Computed values

isolated W adatom on W(110) with 0.25 ML of Mo substituted into the surface layer by RPBE (remark: the same calculation in r2SCAN+rVV10 missed its lab check on metal adatoms; the added element's arrangement is assumed) → adsorption energy from the free atom (negative if bound) -6.407 eV
the reaction SiI2OCH3* → SiIOCH3* + I* on Si-terminated ZrSi2(021) (axes c < a < b) by harmonic transition-state theory on RPBE//rev-vdW-DF2 → log10 of the forward rate constant in s⁻¹ (200 °C) 9.8, log10 of the forward rate constant in s⁻¹ (300 °C) 10.3, log10 of the forward rate constant in s⁻¹ (400 °C) 10.7, log10 of the backward rate constant in s⁻¹ (300 °C, per site at unit coverages) 3.1
cubic yttria, zinc on the yttrium site, Y site with 6 O ligands, mean bond length 2.28 Å, net spin moment 0 μB when the charge is -1 and 1 μB when it is -2 by HISS (remark: it has rearranged away from the named sites; one charge is never the lowest (negative U); from an extrapolated curve; such values missed their lab check) → relaxation energy (charge -2, from the geometry of charge -1) 1.77 eV
gas-phase dissociative ionization e⁻ + YCp2H → YCpH⁺ + Cp + 2 e⁻ by ωB97M-V//ωB97X-D3(BJ) (remark: not checked against measurements) → thermochemical threshold energy at 0 K 10.04 eV
perovskite SrHfO3 with 2 Gd for Sr and 1 Sr vacancy in 8 formula units, lowest arrangement found, stress-free, space group Pm, pseudocubic axes a ≤ b ≤ c, single domain at 0 K and fixed strain by r2SCAN+rVV10 with PBEsol's Born charges and ε∞ (remark: this method missed its lab check) → mean static permittivity 23.6, static permittivity along a 26.2, static permittivity along b 22.7, static permittivity along c 21.9
4H-SiC (P63mc), B on Si's site next to Be on Si's site, in its lowest form at each charge by DD-r2SCAN (remark: the pair may not be bound; not checked against measurements) → transition level above valence band (-1/-2) 1.30 eV, pressure coefficient of the transition level's height above the valence band (-1/-2) -1 meV/GPa, pressure coefficient of the transition level's depth below the conduction band (-1/-2) 4 meV/GPa
amorphous Si2N2O, reaction Si-N + CH3OH → Si-OCH3 + H-N of one molecule with one Si-N bond, at one 1.73 Å bond picked for a low transition state, with the attacked Si bonded to 1 O and 3 N, and the leaving N to 3 Si at angles of 93° and 156° to the bond, in the product by r2SCAN+rVV10 (remark: a learned potential made the glass; the attacked bond doesn't fully break) → Bader charge of the attacked Si 3.14 e, Bader charge of the leaving N -2.03 e, Bader charge of the molecule's O -1.43 e, Bader charge of the transferred H 0.47 e
CH2OH adsorbed on Rh(211) precovered with 1.7 (EtCp) per nm², 1.78 nm² cell by RPBE//rev-vdW-DF2 (remark: the same calculation in rev-vdW-DF2 missed its lab check on clean surfaces; the clean surface's cell may differ in width) → change in adsorption energy from the clean surface (positive if weaker) 0.13 eV
reactant complex (RC) of the protolysis RhCl3(g) + CH3SH(g) → Rh(CH3S)Cl2(g) + HCl(g), spin-zero state by ωB97X-D3(BJ) → total Hirshfeld charge on the first reactant's atoms -0.41 e
polar orthorhombic (Pca21) Hf<sub>0.5</sub>Zr<sub>0.5</sub>O<sub>2</sub> with Sr on 3.12% of the cation sites and Ta on 6.25% of the cation sites, fully relaxed, one Zr<sub>15</sub>Hf<sub>14</sub>Ta<sub>2</sub>SrO<sub>64</sub> SQS, uniform shift-across (SA) switching path through Pbcm, O passing through the cation planes by r2SCAN (remark: the same calculation in r2SCAN+rVV10 missed its lab check; real films switch at far lower fields) → intrinsic coercive field from the path's steepest slope (forward) 16.7 MV/cm, intrinsic coercive field from the path's steepest slope (backward) 17.7 MV/cm
rhombohedral LaAlO3 (R-3c), N on O's site next to interstitial H, charge 0 by r2SCAN → Bader charge of Al (mean over 2 atoms 2.0 Å from the defect's centre) 2.51 e, Bader charge of O (mean over 2 atoms 2.4 Å from the defect's centre) -1.55 e, Bader charge of La (mean over 2 atoms 2.6 Å from the defect's centre) 2.13 e, Bader charge of O (mean over 2 atoms 2.7 Å from the defect's centre) -1.56 e, Bader charge of O (mean over 2 atoms 2.8 Å from the defect's centre) -1.56 e, Bader charge of La (mean over 2 atoms 2.9 Å from the defect's centre) 2.14 e
6-atom W cluster on the bare m-ZrO<sub>2</sub>(-111) surface, lowest total energy among the structures sampled, no cluster-surface reaction by rev-vdW-DF2 (remark: the same calculation in r2SCAN+rVV10 missed its lab check; rests on an intact structure that is metastable against reacting with the surface) → binding energy per atom against isolated adatoms (positive if bound) 2.99 eV, energy to detach one atom as an isolated adatom 3.69 eV, energy per atom relative to the bulk metal 2.65 eV, binding energy per atom against free atoms (positive if bound) 6.09 eV, energy to split into adsorbed clusters of 4 and 2 atoms 4.39 eV, energy to split into adsorbed clusters of 3 and 3 atoms 4.90 eV
α-cristobalite SiO2(101) with 4.9 single silanols per nm², reaction Sn-O-H* + ZrCl4 → Sn-O-ZrCl3* + HCl (next cycle's ligand exchange; following O-H* + SnCl4 → O-SnCl3* + HCl and then O-SnCl3* + H2O → O-SnCl2(OH)* + HCl and then O-SnCl2(OH)* + H2O → O-SnCl(OH)2* + HCl and then O-SnCl(OH)2* + H2O → O-Sn(OH)3* + HCl; the grafted Sn is bonded to one O and one OH of the surface), 1.63 nm² cell by rev-vdW-DF2//r2SCAN+rVV10 (remark: r2SCAN+rVV10 missed its lab check on barriers; a lower path may exist; the starting surface has a lower form) → activation barrier (from the adsorbed state) 0.97 eV, transition-state energy (relative to the separated reactants) -0.62 eV, reverse barrier (from the adsorbed products) 0.00 eV, overall barrier (largest rise from any state to a later one, desorption included) 1.34 eV
interstitial oxygen in amorphous indium gallium zinc oxide (In:Ga:Zn = 1:3:6), site where the 0 charge state forms a peroxide anion, one O coordinated to three Zn at 1.92, 1.95 and 2.24 Å, the other to two Zn at 1.98 and 2.10 Å by HSE06 (remark: a learned potential made the glass; not checked against measurements, and a related check on crystals missed; a single hole may be bound too weakly; one site in one model; includes a lasting rearrangement of the glass) → transition level below conduction band (0/-1) 1.51 eV, transition level below conduction band (-1/-2) 1.36 eV, transition level above valence band (0/-1) 1.36 eV, transition level above valence band (-1/-2) 1.51 eV
an O vacancy near the interface of Al2O3 on In-terminated InP(001), 4.6 Å into the amorphous Al2O3 from interface 1, the upper cation-terminated (001) face of InP against Al2O3, at a site bonded to 3 Al by TASK (remark: one site in one model; one charge is only metastable; a charge may be bound only by the small cell; a lower structure may be missing; the same calculation in HSE06 missed its lab check) → transition level above valence band of InP (+2/+1) 2.94 eV, transition level above valence band of InP (+2/0) 2.76 eV
CH<sub>2</sub>CHCC/RuAl(110) with mixed Al/Ru termination by rev-vdW-DF2 → shortest bond from adsorbate C to surface Ru 1.96 Å, shortest bond from adsorbate C to surface Al 2.10 Å, longest C-C bond length within the adsorbate 1.46 Å, longest C-H bond length within the adsorbate 1.14 Å
monoclinic HfO2 (P21/c), Ta on Hf's site next to interstitial H, charge +1, spin 1/2, about C1 symmetry, nucleus: O with 1 Ta at 2.15 Å and 3 Hf at 2.16 to 2.25 Å, 2.15 Å from the atom with the most spin by r2SCAN on HSE06 geometries (remark: this charge is never the stable one) → quadrupole coupling eQVzz/h of ¹⁷O 0.98 MHz, net spin on the atom (in its Voronoi cell) 0.029 electrons
cubic boron arsenide (No. 216), arsenic-arsenic pair (As<sub>B</sub>–As<sub>B</sub>), most stable configuration of each charge state by HSE06 (remark: the spin is unsure; the pair may not be bound; not checked against measurements) → transition level above the valence band top at a hydrostatic volume change of -1.5% (+2/+1) 0.740 eV, transition level above the valence band top at a hydrostatic volume change of +1.5% (+2/+1) 0.775 eV, transition level above the valence band top at -2% biaxial strain in the (001) plane in the most favourable orientation (+2/+1) 0.507 eV, transition level above the valence band top at +2% biaxial strain in the (001) plane in the most favourable orientation (+2/+1) 0.531 eV, transition level above the valence band top at -1% strain under uniaxial stress along [110] in the most favourable orientation (+2/+1) 0.609 eV, transition level above the valence band top at +1% strain under uniaxial stress along [110] in the most favourable orientation (+2/+1) 0.713 eV
gas-phase abstraction by CH<sub>3</sub> from the copper aminoalkoxide Cu(dmap)2, yielding Cu(CH<sub>3</sub>N(CH<sub>3</sub>)CHCH(CH<sub>3</sub>)O)(dmap) and CH<sub>4</sub>, dmap: 1-dimethylamino-2-propoxide by ωB97X-D3(BJ) → reaction entropy at 298 K and 1 bar 4.4 J/(mol K), zero-point contribution to the reaction enthalpy 4.3 kJ/mol
bond scission SiCl<sub>4</sub>* → SiCl<sub>3</sub>* + Cl* on Ru/Si-terminated CsCl-structure RuSi(110) bearing 16.5 Ru per nm², surface cell area 0.97 nm² by harmonic transition-state theory on RPBE//rev-vdW-DF2 (remark: the program warned about an electronic state; the saddle is mainly another motion than the bond's breaking; may be too fast, as any rise to the separated fragments isn't counted; DFT didn't follow the whole path; further bonds break past the saddle; the reactant is unbound in this method, so this means little) → log10 of the forward rate constant in s⁻¹ (200 °C) 10.9, log10 of the forward rate constant in s⁻¹ (300 °C) 11.1, log10 of the forward rate constant in s⁻¹ (400 °C) 11.3
monoclinic-phase (001) HfO<sub>2</sub> on top of a-SiO<sub>2</sub>, O atom (bonded to 4 Hf at 2.08 to 2.27 Å; 2.6 Å from the defect's centre; 2.5 Å into the monoclinic HfO2 from the interface) at an O vacancy (charge +2; 3.4 Å into the monoclinic HfO2 from the interface) in a stack by HSE06 (remark: one small model of the interface; atoms move off their sites; the defect has rebonded away from its first site) → intrinsic-atomic-orbital (IAO) charge of O (ground state) -0.78 e
B1 magnesium oxide, zirconium on the magnesium site, total magnetization (μB): 1 for q = +1, 2 for q = 0 by r2SCAN (remark: from an extrapolated curve; such values missed their lab check) → relaxation energy (charge 0, from the geometry of charge +1) 1.15 eV, Huang Rhys factor (charge 0, from the geometry of charge +1) 14
amorphous In-Ga-O with In:Ga = 1:1, In atom (bonded to 6 O at 2.15 to 2.34 Å), melt-quench model no. 6, without defects by LAK on r2SCAN geometries (remark: such values missed their lab check, which had only other elements; a learned potential made the glass; the sign means little, as η is near 1) → quadrupole coupling C_Q of ¹¹⁵In -151 MHz
N<sub>2</sub>O* → NO* + N* on Mo(110) already carrying 4.5 × 10¹⁴ N(CH<sub>3</sub>)<sub>2</sub>/cm², surface cell area 1.12 nm² by r2SCAN+rVV10//rev-vdW-DF2 (remark: the same calculation in rev-vdW-DF2 missed its lab check on clean surfaces' barriers; the layer rearranges into a higher form than its reference, and a lower one may exist; no saddle, as the path falls straight to the products) → energy of the proposed path's top above the separately adsorbed products 2.90 eV
amorphous Ga-Zn-O with Ga:Zn = 5:1, Ga atom (bonded to 4 O at 1.86 to 1.91 Å), melt-quench model no. 6, without defects by r2SCAN with semicore states (remark: such values missed their lab check; a learned potential made the glass; the sign means little, as η is near 1) → quadrupole coupling C_Q of ⁷¹Ga -19.2 MHz
amorphous In-Ga-O with In:Ga = 1:5, Ga atom (bonded to 4 O; 2.36 Å from the defect) at interstitial H (charge -1; as a hydroxyl; nearest metals Ga at 2.4 Å, Ga at 2.6 Å, Ga at 2.7 Å, Ga at 2.7 Å and Ga at 2.8 Å) by r2SCAN (remark: not checked against measurements; a learned potential made the glass; metals trap two of the electrons, and in HSE06 such forms are almost never as stable as charge +1; without the cell's charged background, about 0.2 eV higher per unit of positive charge; with the core hole its sign may differ) → initial-state Ga 1s binding-energy shift (relative to its element's mean in the defect-free film) 0.25 eV, initial-state Ga 1s binding-energy shift (relative to the same atom without the defect) -0.25 eV
B3 aluminum arsenide, beryllium-beryllium pair (Be<sub>Al</sub>–Be<sub>Al</sub>), most stable configuration of each charge state by r2SCAN (remark: the pair may not be bound; not checked against measurements) → transition level above valence band (-1/-2) 0.35 eV, pressure coefficient of the transition level's height above the valence band (-1/-2) 3 meV/GPa, pressure coefficient of the transition level's depth below the conduction band (-1/-2) -23 meV/GPa
amorphous 10:1:1 indium-gallium-zinc oxide, O atom (bonded to 3 In and 1 Zn; 3.69 Å from the defect) at an O vacancy with one H 3.6 Å away (charge -1; as H on metal; the missing O was bonded to 3 In and 1 Zn; the metals nearest to the vacant site are In at 1.7 Å, In at 2.0 Å, In at 2.3 Å, In at 3.5 Å and In at 3.9 Å) by r2SCAN (remark: such values missed their lab check; a learned potential made the glass; it may ionize in a larger cell; metals trap two of the electrons, and in HSE06 such forms are almost never as stable as charge +1) → quadrupole coupling C_Q of ¹⁷O 1.45 MHz, field-gradient asymmetry η 0.85
zinc-blende gallium arsenide, vacancy-tin pair (V<sub>As</sub>–Sn<sub>Ga</sub>), total magnetization (μB): 0 for q = +2, 1 for q = +1 by HISS (remark: one charge is never the lowest (negative U); such values missed their lab check) → emission width at 0 K (hole capture at charge +1) 0.14 eV
amorphous Ga<sub>2</sub>O<sub>3</sub>, O atom (bonded to 3 Ga; 2.62 Å from the defect) at an O vacancy holding one H (charge +1; as H on metal; the missing O was bonded to 3 Ga; nearest metals Ga at 1.9 Å, Ga at 2.1 Å, Ga at 2.1 Å, Ga at 3.0 Å and Ga at 3.2 Å) by r2SCAN (remark: not checked against measurements; a learned potential made the glass; without the cell's charged background, about 0.2 eV higher per unit of positive charge; with the core hole its sign may differ) → initial-state O 1s binding-energy shift (relative to its element's mean in the defect-free film) 0.05 eV, initial-state O 1s binding-energy shift (relative to the same atom without the defect) 0.11 eV
amorphous In<sub>2</sub>O<sub>3</sub>, O atom (bonded to 4 In at 2.00 to 2.53 Å), melt-quench model no. 6, without defects by r2SCAN with semicore states (remark: such values missed their lab check; a learned potential made the glass) → quadrupole coupling C_Q of ¹⁷O 3.73 MHz
ZrO<sub>2</sub>:Ga (6.25 cat%) in the monoclinic P21/c phase with compensating V_O on 1.56% of sites, in-plane lattice fixed to the polar phase's (001) plane at +2% biaxial strain, most stable orientation of this phase, one Zr<sub>30</sub>Ga<sub>2</sub>O<sub>63</sub> special quasirandom structure by LDA (remark: not checked against measurements) → energy relative to the polar Pca21 film -61.9 meV per formula unit